{"formula": "interstitial hydrogen in amorphous indium silicon zinc oxide (In:Si:Zn = 3:1:2)", "case": "Fermi energy at EC, chemical potential set by ½H₂", "xc": "r2SCAN", "remark": "a learned potential made the glass; the activation energy is too high, to judge by measurements on In-Ga-Zn oxides", "standard deviation over samples of the lowest formation energy plus long-range migration barrier (charge +1) [eV]": 0.07}